HSE run on an O vacancy in a stack of amorphous Al2O3 between TiN(001) electrodes, 8.7 Å from the electrode's outer plane at interface 2, in the amorphous Al2O3, at a site bonded to 3 Al, 8.6×10¹³ per cm² (remark: one site in one model; not checked against measurements) finished: energy change for transferring the O from this site into the electrode in place of an inner N, which shifts towards or into the interface (negative when favourable) = 6.16 eV